adlayer of CoCp on Co(0001), 1.33 nm² surface supercell
functional: optB88-vdW//rev-vdW-DF2
remark: not checked against measurements; at best metastable in rev-vdW-DF2
average formation energy per adsorbate with respect to solid Co, CH₄ gas and H₂ gas, 3.8 adsorbates/nm²: 5.44 eV

surface-bound SiF on the (211) facet of iridium, 1.09 nm² surface supercell
functional: rev-vdW-DF2
integral formation energy per adsorbate at 11.0 nm⁻² coverage, vs. HF(g), SiH₄(g) and H₂(g): -2.98 eV